Crystal & Case & Functional & Remark & O K-edge absorption onset at a cross section of 0.25 Mb [eV] & Center of gravity of the O K-edge absorption from 528 to 548 eV [eV] & E$_{peak}$ (O K-edge XAS, peak 1 of 3) [eV] & O K-edge absorption peak energy (2nd of 3 peaks) [eV] & O K-edge XANES peak position (peak 3 of 3) [eV] \\
\hline
amorphous phase of InGaZnO$_4$ (270 K/ps quench) & O atom (neighbours Ga at 1.84 Å (which has 5 O), Zn at 1.92 Å (4 O), In at 2.10 Å (5 O)), quenched structure 3, no defects, broadening of 1 eV, energy axis shifted so the ZnO peak matches experiment & r2SCAN with a full core hole & such values missed their lab check; a learned potential made the glass & 531.50 & 538.66 & 535.7 & 540.1 & 545.4 \\